monoclinic ordered MgCd<sub>0.5</sub>Zn<sub>0.5</sub>SO (space group Pm) was studied in WC (remark: doubtful: it includes the strain energy of another functional's geometry), where its mixing enthalpy with respect to Pm Mg<sub>2</sub>CdZnO<sub>4</sub> and Pm Mg<sub>2</sub>CdZnS<sub>4</sub> equals 44.42 meV per atom.